{"compound": "tetragonal cobalt distannide", "space_group": "I4/mcm", "system": "(101) facet, 8.2 Å thick", "method": "r2SCAN+rVV10", "DOS near E_F (about ±0.2 eV) [states/eV per atom]": 0.628}